RbGaH2AsO4F3 (C2/c) was studied in r²SCAN shifted to the HSE06 gap, where its refractive index at long wavelengths equals 1.52, its electronic permittivity equals 2.31, its refractive index at 589 nm equals 1.53, its birefringence at long wavelengths equals 0.052, its birefringence at 589 nm equals 0.053 and its Abbe number equals 73. Within DFT (r2SCAN), Sc2Ir2Ga3 (C2/m) is found to have a states at the Fermi level of 0.46 per eV per atom. K4P3 (Cmcm) was studied in r²SCAN+rVV10, where its colour CIELAB (L*) equals 48, its colour CIELAB (a*) equals 3, its colour CIELAB (b*) equals -13 and its colour CIELAB (C*) equals 14. Within DFT (r2SCAN), MnFeCuGe2 (Pmma) is found to have a states at the Fermi level of 0.45 per eV per atom. CeKTe4 (#125) was studied in r²SCAN+rVV10, where its field gradient Vzz (K) equals -0.32 ×10²¹ V/m², its field gradient's asymmetry (K) equals 0.00, its quadrupole coupling size (K) equals 0.472 MHz, its highest NQR line (K) equals 0.236 MHz, its field gradient Vzz (Te) equals 71.6 ×10²¹ V/m² and its field gradient's asymmetry (Te) equals 0.16. La6NP2S3 (#12) was studied in r²SCAN+rVV10, where its states at the Fermi level per eV per atom of its element (La 5d) equals 0.55, its states at the Fermi level per eV per atom of its element (La 4f) equals 0.086, its states at the Fermi level per eV per atom of its element (P 3p) equals 0.074, its states at the Fermi level per eV per atom of its element (N 2p) equals 0.042 and its states at the Fermi level per eV per atom of its element (S 3p) equals 0.058. AgSbSr (#194) was studied in r²SCAN+rVV10, where its mean electron mass equals 0.28 electron masses. MnGa2S4 (P-42m) was studied in DFT (r2SCAN), where its hole mass (in the ab plane) equals 0.81 m_e and its hole mass (along c) equals 2.2 m_e. SrPd3Rh4O12 (Im-3) was studied in DFT (r2SCAN), where its nearest neighbours (Pd–O) equals 1.99 Å, its nearest neighbours (Rh–O) equals 2.01 Å and its nearest neighbours (Sr–O) equals 2.67 Å. Within DFT (r2SCAN), GaPt4V5 (#123) is found to have a shear modulus of 121 GPa, a Young's modulus of 301 GPa, a Poisson ratio of 0.24, a density of 12.9 g/cm³, a hydrostatic bulk modulus of 197 GPa and a universal anisotropy index of 1.1. Within DFT (r2SCAN), Al2Ba3Zn9 (#71) is found to have a permittivity at 633 nm (ε1) of -6.7 and a permittivity at 633 nm (ε2) of 21. Ca2Ga5Ge (Cmcm) was studied in DFT (r2SCAN), where its mean interband ε2 from 800 to 2500 nm equals 35. F6LiSrTi (#9) was studied in r²SCAN+U, where its net moment equals 0.1 μB per atom. As3Ni4Y2Zn (#115) was studied in DFT (r2SCAN), where its states at the Fermi level equals 0.44 per eV per atom. CoIrLa4 (#65) was studied in DFT (r2SCAN), where its absorption of a small sphere in water (400 to 700 nm) equals 19 μm²/μm³ and its absorption of a small sphere in water (700 to 1350 nm) equals 4.0 μm²/μm³. Within DFT (r2SCAN), CGe6Zr10 (#162) is found to have a states at the Fermi level per eV per atom of its element (Zr 4d) of 0.61, a states at the Fermi level per eV per atom of its element (Ge 4s) of 0.003, a states at the Fermi level per eV per atom of its element (Ge 4p) of 0.079 and a states at the Fermi level per eV per atom of its element (C 2p) of 0.062. Within r²SCAN+rVV10, Ag3ReBr7 (Cm) is found to have a net moment of 0.0 μB per atom. Y2Ir3ZnGe4 (P-4m2) was studied in DFT (r2SCAN), where its absorption of a small sphere in water (400 to 700 nm) equals 21 μm²/μm³ and its absorption of a small sphere in water (700 to 1350 nm) equals 5.8 μm²/μm³. Br2Cl4HfRb2 (#139) was studied in r²SCAN with spin–orbit coupling, where its valence spin splitting equals 0.00 meV, its valence spin splitting coefficient α equals 0.00 eV Å, its conduction split off energy equals 0.28 eV, its conduction spin splitting equals 0.00 meV and its conduction spin splitting coefficient α equals 0.00 eV Å. Within DFT (r2SCAN), Ba4F19Mg6 (#197) is found to have a nearest neighbours (Mg–F) of 1.98 Å and a nearest neighbours (Ba–F) of 2.73 Å. Within r²SCAN+rVV10, Bi4TiZr3 (#59) is found to have an energy of formation of -0.4 eV per atom. Within r²SCAN+U, Cs2F6NaNp (#225) is found to have an energy above hull of 6 meV/atom and a density of 5.41 g/cm³. Within r²SCAN+rVV10, La4GeAsI2 (P2/m) is found to have an electrons per atom (filled shells, Ge 4p) of 2.9, a band centre from the Fermi level (filled shells, Ge 4p) of -1.69 eV, an electrons per atom (filled shells, As 4s) of 1.4, a band centre from the Fermi level (filled shells, As 4s) of -10.70 eV, an electrons per atom (filled shells, As 4p) of 3.7 and a band centre from the Fermi level (filled shells, As 4p) of -2.87 eV. Fe6NiRh5 (Immm) was studied in DFT (r2SCAN), where its mean Bader charge (Fe) equals 0.63 e, its mean Bader charge (Ni) equals -0.27 e and its mean Bader charge (Rh) equals -0.70 e.